Simulation summary

1. bixbyite In2O3 (space group Ia-3), Be on In's site, in its lowest form at each charge: HSE06 (remark: not checked against measurements) ΔV_rel (q = -1, E_F = E_V) -5.7 Å^3, relaxation volume (charge state -1, electron reservoir at the CBM) -11.6 Å^3, (dE_f/dε_∥)_min over orientations, (001) biaxial strain, tension positive, q = -1, E_F = E_VBM 36 meV/%, (dE_f/dε_∥)_max over orientations, (001) biaxial strain, tension positive, q = -1, E_F = E_VBM 93 meV/%, dE_f/dε for uniaxial stress ∥ [110] (ε > 0 in tension, q = -1, E_F = E_VBM, min. over orientations) -27 meV/%, max. dE_f/dε over orientations (uniaxial stress ∥ [110], tensile ε > 0, q = -1, E_F = E_VBM) 90 meV/%
2. GaN, Ir interstitial, ground-state structure at each charge state q: DD-r2SCAN (remark: not checked against measurements) ΔV_rel (q = +1, E_F = E_V) 21.9 Å^3, relaxation volume (charge state +1, electron reservoir at the CBM) 27.9 Å^3, dΔE_f/dε for (001) in-plane biaxial strain (positive in tension), q = +1, ε_F = 0 at the VBM -389 meV/%, dE_f/dε for uniaxial stress ∥ [100] (ε > 0 in tension, q = +1, E_F = E_VBM, min. over orientations) -132 meV/%, max. dE_f/dε over orientations (uniaxial stress ∥ [100], tensile ε > 0, q = +1, E_F = E_VBM) -128 meV/%
3. beta-Si₃N₄ (space group P6₃/m, hexagonal), complex of C replacing N and the H interstitial, ground-state structure at each charge state q: HSE06 (remark: not checked against measurements) relaxation volume ΔV_rel of the 0 charge state 4.2 Å^3, dE_f/dε for biaxial strain in the (001) plane, tension positive, q = 0 -97 meV/%, minimum ∂E_form/∂ε over orientations, uniaxial tension along [100] with lateral relaxation, charge state 0 -69 meV/%, highest slope of formation energy vs. tensile strain among defect orientations, uniaxial stress along [100], charge 0 22 meV/%
4. monoclinic ZrO₂ (space group P2₁/c, monoclinic), complex of Cl replacing O and an O vacancy defect, minimum-energy geometry along the jump path: r2SCAN (remark: a rival form or path lies close; not checked against measurements) ΔV_rel (q = +3, E_F = E_V) 9.1 Å^3, relaxation volume (charge state +3, electron reservoir at the CBM) 9.4 Å^3
5. 4H-SiC, La interstitial, minimum-energy geometry along the jump path: r2SCAN (remark: not checked against measurements) ΔV_rel (q = +3, E_F = E_V) 27.0 Å^3, relaxation volume (charge state +3, electron reservoir at the CBM) 28.1 Å^3
6. orthorhombic HfO₂ (space group Pca2₁, orthorhombic), K interstitial, minimum-energy geometry along the jump path: HSE06 (remark: a rival form or path lies close; not checked against measurements) ΔV_rel (q = +1, E_F = E_V) 19.0 Å^3, relaxation volume (charge state +1, electron reservoir at the CBM) 20.4 Å^3
7. α-MoSi₂ (space group I4/mmm, tetragonal), Pd replacing Mo: RPBE (remark: not checked against measurements) trace of the relaxation volume tensor 2.9 Å^3, slope of the defect formation energy versus biaxial strain in the (001) plane (tensile positive) -80 meV/%, strain derivative of the defect formation energy under uniaxial tension along [100] -30 meV/%
8. beta-Ga₂O₃, Ag replacing Ga, ground-state structure at each charge state q: HSE06 (remark: not checked against measurements) ΔV_rel (q = -1, E_F = E_V) 10.3 Å^3, relaxation volume (charge state -1, electron reservoir at the CBM) 2.9 Å^3
9. monoclinic ordered Hf₀.₅Zr₀.₅O₂ (space group Pc, monoclinic), complex of N replacing O and Si replacing Hf, ordered alloy, lowest-energy configuration for each charge state: HSE06 (remark: not checked against measurements) ΔV_rel (q = -1, E_F = E_V) 8.0 Å^3, relaxation volume (charge state -1, electron reservoir at the CBM) 6.3 Å^3, dΔE_f/dε for (001) in-plane biaxial strain (positive in tension), q = -1, ε_F = 0 at the VBM -137 meV/%, formation energy change per unit tensile strain under [100] uniaxial stress, q = -1, E_F at the valence band maximum -37 meV/%
10. NiSi2 (space group Fm-3m), In on Ni's site: RPBE (remark: not checked against measurements) trace of the relaxation volume tensor 27.4 Å^3, slope of the defect formation energy versus biaxial strain in the (001) plane (tensile positive) -137 meV/%, strain derivative of the defect formation energy under uniaxial tension along [100] -40 meV/%
11. L12 Al₃Sc (space group Pm3̄m, cubic), S replacing Al: RPBE (remark: not checked against measurements) trace of the relaxation volume tensor 3.0 Å^3, biaxial strain coefficient of the defect formation energy ((001) plane, tensile positive), lowest value over all orientations -63 meV/%, maximum dE_f/dε over defect orientations for biaxial tensile strain in the (001) plane 53 meV/%, strain derivative of the defect formation energy for uniaxial stress along [100] (tensile strain positive), minimum over defect orientations -74 meV/%, strain sensitivity of the defect formation energy under [100] uniaxial tensile stress, signed maximum over orientations 22 meV/%
12. cubic C (space group Fd3̄m, cubic), Sb interstitial, minimum-energy geometry along the jump path: PBEsol (remark: a rival form or path lies close; the same calculation in r2SCAN missed its lab check) relaxation volume ΔV_rel of the 0 charge state 27.9 Å^3
13. Si, complex of a substitutional N atom and the C interstitial, ground-state structure at each charge state q: DD-r2SCAN ΔV_rel (q = -1, E_F = E_V) -22.6 Å^3, relaxation volume (charge state -1, electron reservoir at the CBM) -19.9 Å^3, (dE_f/dε_∥)_min over orientations, (001) biaxial strain, tension positive, q = -1, E_F = E_VBM 82 meV/%, (dE_f/dε_∥)_max over orientations, (001) biaxial strain, tension positive, q = -1, E_F = E_VBM 351 meV/%, dE_f/dε for uniaxial stress ∥ [110] (ε > 0 in tension, q = -1, E_F = E_VBM, min. over orientations) 19 meV/%, max. dE_f/dε over orientations (uniaxial stress ∥ [110], tensile ε > 0, q = -1, E_F = E_VBM) 218 meV/%
14. Rh, N interstitial, minimum-energy geometry along the jump path: RPBE (remark: the same calculation in PBEsol missed its lab check) trace of the relaxation volume tensor 8.8 Å^3
15. cubic Cu (space group Fm3̄m, cubic), H interstitial migration, highest saddle point along the three-dimensional migration path, H with 3 Cu in its first coordination shell: r2SCAN (remark: rough, from a coarse k-mesh) trace of the relaxation volume tensor 4.2 Å^3
16. B2 NiAl (space group Pm-3m), Ag on Ni's site: RPBE (remark: not checked against measurements) trace of the relaxation volume tensor 8.7 Å^3, slope of the defect formation energy versus biaxial strain in the (001) plane (tensile positive) -56 meV/%, strain derivative of the defect formation energy under uniaxial tension along [100] -17 meV/%
17. tetragonal CuAl₂ (space group I4/mcm, tetragonal), He interstitial, helium in its most stable position, adjacent to 2 Al, with off-site displacement of host Al: r2SCAN (remark: rough, from a coarse k-mesh) trace of the relaxation volume tensor 13.6 Å^3
18. hafnon (HfSiO₄), La replacing Hf, ground-state structure at each charge state q: DD-r2SCAN (remark: not checked against measurements) ΔV_rel (q = +1, E_F = E_V) 19.4 Å^3, relaxation volume (charge state +1, electron reservoir at the CBM) 23.3 Å^3
19. hexagonal La2O3 (space group P-3m1), Cu on La's site, in its lowest form at each charge: DD-r2SCAN (remark: not checked against measurements) ΔV_rel (q = -1, E_F = E_V) -4.6 Å^3, relaxation volume (charge state -1, electron reservoir at the CBM) -5.1 Å^3
20. cubic Ru (space group Fm3̄m, cubic), Ca on Ru's site at the intrinsic stacking fault on (111): r2SCAN (VASP) relaxation volume Ω_rel in the bulk-like region distant from the fault 10.6 Å^3
21. orthorhombic TiSi (space group Pnma, orthorhombic), Si vacancy defect: r2SCAN relaxation volume V_rel calculated with a supercell of 192 lattice sites -3.6 Å^3, minimum distance between the vacant lattice site and Si 2.25 Å
22. α-Al2O3 (space group R-3c), interstitial He, in the lowest form on its migration path: PBEsol (remark: not checked against measurements) relaxation volume ΔV_rel of the 0 charge state 3.0 Å^3
23. cubic Al₂Lu (space group Fd3̄m, cubic), Al vacancy defect: r2SCAN relaxation volume V_rel calculated with a supercell of 96 lattice sites -2.9 Å^3
24. α-quartz GeO2 (space group P3121), interstitial N, in the lowest form on its migration path: PBEsol (remark: a rival form or path lies close; not checked against measurements) ΔV_rel (q = -1, E_F = E_V) 7.1 Å^3, relaxation volume (charge state -1, electron reservoir at the CBM) 2.1 Å^3
25. C-type Y₂O₃, complex of Ge replacing Y and an Y vacancy defect, minimum-energy geometry along the jump path: HSE06 (remark: a rival form or path lies close; not checked against measurements) ΔV_rel (q = -2, E_F = E_V) -3.4 Å^3, relaxation volume (charge state -2, electron reservoir at the CBM) -12.7 Å^3
26. W (space group Im-3m), I trapped at a vacancy, I next to 14 W: r2SCAN (remark: rough, from a coarse k-mesh) trace of the relaxation volume tensor 4.4 Å^3
27. C54 TiSi2 (space group Fddd), interstitial C, in the lowest form on its migration path: PBEsol (remark: a rival form or path lies close; not checked against measurements) trace of the relaxation volume tensor 2.1 Å^3
28. trigonal Ta₂C (space group P3̄m1, trigonal), H interstitial, another low-lying interstitial site, hydrogen adjacent to 6 tantalum and 2 carbon atoms, 2.17 Å from the nearest tantalum position in the perfect crystal: r2SCAN (remark: rough, from a coarse k-mesh) trace of the relaxation volume tensor 0.9 Å^3
29. hcp Co, Ge-vacancy complex, minimum-energy geometry along the jump path: RPBE (remark: a rival form or path lies close; this method missed its lab check) trace of the relaxation volume tensor -0.4 Å^3
30. rutile SnO₂ (space group P4₂/mnm, tetragonal), Ga replacing Sn, ground-state structure at each charge state q: DD-r2SCAN (remark: not checked against measurements) relaxation volume ΔV_rel of the 0 charge state -3.0 Å^3
31. Ta2N (space group P-31m), interstitial O, another low site, O next to 4 Ta and 3 N, 1.64 Å from the nearest ideal Ta site: r2SCAN (remark: rough, from a coarse k-mesh) trace of the relaxation volume tensor 7.7 Å^3
32. GaP, Cl interstitial, minimum-energy geometry along the jump path: PBEsol (remark: a rival form or path lies close; not checked against measurements) ΔV_rel (q = +1, E_F = E_V) 23.3 Å^3, relaxation volume (charge state +1, electron reservoir at the CBM) 19.9 Å^3